Calculated properties

At the r²SCAN ΔSCF on r²SCAN+rVV10 geometries level, a surface O atom (bonded to 2 Al, and to Mg of the adsorbate; level with the adsorbate-free surface's top heavy atom; one of 2 alike) beside the adsorbed product of the step O-H* + O-Mg(C5H5)* → (O)2Mg* + CpH (earlier: MgCp2 binds at O-H and loses Cp as CpH) on hydroxylated α-Al2O3(0001) surface with 15.3 bridging OH groups per nm² (at a coverage of 0.73/nm²) (remark: its lab check passed, but had no case like this; the product may have lower forms) shows a core-level O 1s binding energy (from the vacuum level of the adsorbate-free surface, calibrated to one measured line) of 533.38 eV, a core-level O 1s binding-energy shift (relative to the substrate's own line) of -0.86 eV, an initial-state part of the O 1s shift (relative to the substrate's own line) of -1.27 eV and a final-state (screening) part of the O 1s shift (relative to the substrate's own line) of 0.41 eV. According to rev-vdW-DF2//r²SCAN+rVV10, the reaction SiH2Cl2(g) → SiHCl2* + H* (dissociative adsorption) at two top atoms that face each other across a trough (bare Si and bare Si) on hydrogen-passivated silicon (110) surface outside the reaction site (1.25 nm² supercell) (remark: not checked against measurements) has an adsorption energy before reaction (negative if bound) of -0.27 eV and a reaction energy (from the separated reactants to the product) of -2.34 eV. At the r²SCAN on r²SCAN+rVV10 geometries level, a freestanding (101)-oriented tetragonal ZrO2 (P42/nmc) thin film with a thickness of 6 cation layers (indexed on a 3.6 × 3.6 × 5.2 Å cell, with 2 H2O taken up on each face, doped with 2 Al for Zr and 1 O vacancy per 45 Å² cell, dopants in the outermost cation layer) (remark: the same calculation in r2SCAN+rVV10 missed its lab check; includes a lasting rearrangement of the host; the doped film is only metastable with the dopants in the middle) shows a segregation energy from the film's middle (negative if favorable) of -0.942 eV per Al. At the PBE0-D3(BJ) on r²SCAN+rVV10 geometries level, one NH3 molecule in vitreous GeSe2 (most favorable site in one cell, center to nearest glass atom 3.22 Å before insertion, shortest contact after insertion 2.15 Å for N–Ge) (remark: not checked against measurements; a learned potential made the glass; bonds of the glass change) shows a solution energy (from the free gas, negative if bound) of -1.00 eV.